First-principles data

Crystal & Case & Functional & Remark & Initial-state O 1s binding-energy shift (relative to its element's mean in the defect-free film) [eV] & Initial-state O 1s binding-energy shift (relative to the same atom without the defect) [eV] \\
\hline
non-crystalline InGaZnO4 formed by cooling at 3 kelvin per picosecond & O atom (bonded to 3 In and 1 Zn; 3.52 Å from the defect) at interstitial H (charge -1; as a hydroxyl; nearest metals In at 2.3 Å, Ga at 2.5 Å, In at 2.5 Å, Ga at 2.8 Å and Zn at 3.0 Å) & r²SCAN & not checked against measurements; a learned potential made the glass; metals trap two of the electrons, and in HSE06 such forms are almost never as stable as charge +1; without the cell's charged background, about 0.2 eV higher per unit of positive charge; with the core hole its sign may differ & -0.02 & 0.28 \\